First-principles data

[HSE06] β-Si3N4 [P63/m], Ge on Si's site, in its lowest form at each charge (remark: not checked against measurements): lowest eigenvalue of the elastic dipole tensor in charge state 0 (positive for lattice expansion) = 6.0 eV, median of the three elastic dipole tensor eigenvalues for the defect with charge 0 (positive when the crystal tends to expand) = 6.8 eV, largest principal value of the elastic dipole tensor in charge state 0 (positive for lattice expansion) = 6.9 eV
[ωB97X-D3(BJ)] gaseous W(PF3), name: (trifluorophosphine)tungsten (remark: a ground state's spin is unsure): d(W–P) = 2.232 angstrom